Calculated properties

rVV10 predicts that rocksalt PbSe (+0.5% biaxial strain in the (110) plane) has an energy relative to the unstrained cell of 0.429 meV/atom and a mean in-plane stress, positive in tension of 0.449 GPa.
PET-OMat-S (machine-learned potential) predicts that trigonal Ga3Al3P2Sb4 in #156 (-0.75% uniaxial strain along [11-20]) has an energy relative to the unstrained cell of 0.427 meV/atom and a uniaxial stress, positive in tension of -0.642 GPa.
SevenNet-l3i5+D3(BJ) (machine-learned potential) predicts that tetragonal YScIn2N4 in #99 (-2% biaxial strain in the (001) plane) has an energy relative to the unstrained cell of 11.00 meV/atom and a mean in-plane stress, positive in tension of -7.101 GPa.
PET-OMAD-S (machine-learned potential) gives Pb3Sn2S4Se in R3m (+1.6% biaxial strain in the (0001) plane) an energy relative to the unstrained cell of 2.329 meV/atom and a mean in-plane stress, positive in tension of 0.938 GPa.
GGA-PBEsol gives orthorhombic SrZrO3 in #62 (+4.5% shear strain between [010] and [100]) an energy relative to the unstrained cell of 7.806 meV/atom and a shear stress of 4.061 GPa.
r²SCAN predicts that LiScNiSi in F-43m (+2.4% biaxial strain in the (001) plane) has an energy relative to the unstrained cell of 10.13 meV/atom and a mean in-plane stress, positive in tension of 4.978 GPa.
DFT-LDA predicts that rhombohedral SnSb2Te4 in #166 (-1.2% biaxial strain in the (0001) plane) has an energy relative to the unstrained cell of 2.184 meV/atom and a mean in-plane stress, positive in tension of -0.941 GPa.
GGA-PBEsol predicts that ε-In2S3 (+0.5% biaxial strain in the (10-10) plane) has an energy relative to the unstrained cell of 0.373 meV/atom and a mean in-plane stress, positive in tension of 0.544 GPa.
CHGNet 0.3.0 (machine-learned potential) gives Mg2Si in Fm-3m (+3% shear strain between [001] and [110]) an energy relative to the unstrained cell of 0.366 meV/atom and a shear stress of 0.200 GPa.
GGA-PBEsol predicts that orthorhombic CaCdZn2S4 in #38 (-1.5% uniaxial strain along [100]) has an energy relative to the unstrained cell of 1.011 meV/atom and a uniaxial stress, positive in tension of -0.948 GPa.
r2SCAN+rVV10 predicts that tetradymite (Bi2Te2S) (-2% uniaxial strain along [11-20]) has an energy relative to the unstrained cell of 2.569 meV/atom and a uniaxial stress, positive in tension of -1.302 GPa.
optB88-vdW gives rhombohedral LiAuH2 in #166 (-1.5% uniaxial strain along [0001]) an energy relative to the unstrained cell of 0.665 meV/atom and a uniaxial stress, positive in tension of -1.314 GPa.
PET-OMat-S (machine-learned potential) predicts that orthorhombic Rb2TlI3 in #71 (+1.5% biaxial strain in the (001) plane) has an energy relative to the unstrained cell of 1.209 meV/atom and a mean in-plane stress, positive in tension of 0.252 GPa.
SevenNet-0+D3(BJ) (machine-learned potential) gives trigonal In2NP in #156 (-0.75% biaxial strain in the (0001) plane) an energy relative to the unstrained cell of 0.889 meV/atom and a mean in-plane stress, positive in tension of -0.942 GPa.
GFN1-xTB (tight binding) gives orthorhombic ordered Si0.5Ge0.125Sn0.375 in #35 (+3% biaxial strain in the (001) plane) an energy relative to the unstrained cell of 31.34 meV/atom and a mean in-plane stress, positive in tension of 2.473 GPa.
SevenNet-l3i5 (machine-learned potential) predicts that 2H-SiC in P63mc (+2.4% uniaxial strain along [1-100], other dimensions held) has an energy relative to the unstrained cell of 7.279 meV/atom and a uniaxial stress, positive in tension of 9.181 GPa.
r²SCAN gives tetragonal CaMgSe2 in #123 (-0.5% biaxial strain in the (100) plane) an energy relative to the unstrained cell of 0.483 meV/atom and a mean in-plane stress, positive in tension of -0.616 GPa.
GGA-PBEsol predicts that α-GaN (+6.75% shear strain between [1-100] and [11-20]) has an energy relative to the unstrained cell of 17.61 meV/atom and a shear stress of 7.334 GPa.
MACE-MPA-0 (machine-learned potential) predicts that AlB2-type VB2 in P6/mmm (+3% uniaxial strain along [0001], other dimensions held) has an energy relative to the unstrained cell of 10.81 meV/atom and a uniaxial stress, positive in tension of 14.04 GPa.
MACE-MPA-0 (machine-learned potential) predicts that rhombohedral ordered MgSe0.25Te0.75 in #160 (-2.4% biaxial strain in the (0001) plane) has an energy relative to the unstrained cell of 8.897 meV/atom and a mean in-plane stress, positive in tension of -1.908 GPa.
GGA-PBEsol predicts that tetragonal MgCdSi2As4 in #82 (+1.2% uniaxial strain along [110]) has an energy relative to the unstrained cell of 0.758 meV/atom and a uniaxial stress, positive in tension of 0.858 GPa.
WC predicts that tetragonal ordered Sr0.5Ca0.5S in #123 (+3% biaxial strain in the (001) plane) has an energy relative to the unstrained cell of 16.95 meV/atom and a mean in-plane stress, positive in tension of 3.560 GPa.
DFT-LDA gives B4PAsSb2 in I-42m (+3% biaxial strain in the (001) plane) an energy relative to the unstrained cell of 21.14 meV/atom and a mean in-plane stress, positive in tension of 7.307 GPa.
SevenNet-0 (machine-learned potential) predicts that triclinic GaPOS3 in #1 (+2.4% uniaxial strain along [001]) has an energy relative to the unstrained cell of 1.035 meV/atom and a uniaxial stress, positive in tension of 0.636 GPa.